crystal  space group  system  functional  remark  result
tetragonal In2SnS  I-42d, tetragonal  +1.5% biaxial strain parallel to (001), zero out-of-plane strain  r²SCAN  -  elastic strain energy 3.959 meV atom⁻¹; mean in-plane normal stress in the tension-positive convention 1.313 GPa
monoclinic V3Zn6Al2Ga  C2/m, monoclinic  -1.5% (001) biaxial strain  PET-OMat-S (machine-learned potential)  -  elastic strain energy 5.405 meV atom⁻¹; mean in-plane normal stress in the tension-positive convention -4.179 GPa
trigonal GeSi5C5Sn  P3m1, trigonal  +1.6% biaxial strain parallel to (0001), zero out-of-plane strain  r²SCAN  doubtful  elastic strain energy 8.348 meV atom⁻¹
tetragonal BaMoO4  -  +2.4% strain applied along the [100] axis  r²SCAN  -  elastic strain energy 1.546 meV atom⁻¹; uniaxial stress (tension positive) 1.257 GPa
tetragonal YZnSn2  P4/nmm, tetragonal  -1% (001) biaxial strain  MACE-MPA-0 (machine-learned potential)  -  elastic strain energy 1.772 meV atom⁻¹; mean in-plane normal stress in the tension-positive convention -1.229 GPa
tetragonal Li5PS  P4/mmm, tetragonal  -0.8% strain applied along the [001] axis  rev-vdW-DF2  -  elastic strain energy 0.169 meV atom⁻¹; uniaxial stress (tension positive) -0.480 GPa
zinc-blende BP  F-43m, cubic  -2.4% strain applied along the [001] axis  r²SCAN  -  elastic strain energy 7.089 meV atom⁻¹; uniaxial stress (tension positive) -8.052 GPa
Ca2CdIBr5  Cm  +2.4% uniaxial strain along [010]  vdW-DF-C09  -  elastic strain energy 1.882 meV atom⁻¹; uniaxial stress (tension positive) 0.801 GPa
rhombohedral NaBiHf2O6  R3, rhombohedral  uniaxial [11-20] strain of +3%, laterally clamped  PBEsol  doubtful: two programs disagree under PBEsol  elastic strain energy 8.395 meV atom⁻¹
orthorhombic KZrF5  Immm, orthorhombic  -1.5% biaxial strain parallel to (001), zero out-of-plane strain  PBEsol  -  elastic strain energy 3.160 meV atom⁻¹; mean in-plane normal stress in the tension-positive convention -1.754 GPa
3C-SiC  F-43m, cubic  +1% biaxial strain parallel to (111), zero out-of-plane strain  MACE-MPA-0 (machine-learned potential)  -  elastic strain energy 3.810 meV atom⁻¹; mean in-plane normal stress in the tension-positive convention 5.683 GPa
Ba2TlTaO6  Fm-3m  -1.6% uniaxial strain along [001]  PET-OMat-S (machine-learned potential)  -  elastic strain energy 1.878 meV atom⁻¹; uniaxial stress (tension positive) -2.497 GPa
trigonal Mg2Hg2Se3Te  P3m1, trigonal  +1% (0001) biaxial strain  r²SCAN  -  elastic strain energy 1.431 meV atom⁻¹; mean in-plane normal stress in the tension-positive convention 0.766 GPa
rock-salt BaO  Fm-3m, cubic  +2.4% strain applied along the [001] axis  PBEsol  -  elastic strain energy 3.652 meV atom⁻¹; uniaxial stress (tension positive) 2.262 GPa
tetragonal NaZn2GaO4  I-42m, tetragonal  -1% (110) biaxial strain  CHGNet 0.3.0 (machine-learned potential)  -  elastic strain energy 0.985 meV atom⁻¹; mean in-plane normal stress in the tension-positive convention -1.217 GPa
cubic ScRhZn4  F-43m, cubic  uniaxial [001] strain of +2.4%, laterally clamped  BLYP  -  elastic strain energy 5.608 meV atom⁻¹; uniaxial stress (tension positive) 4.377 GPa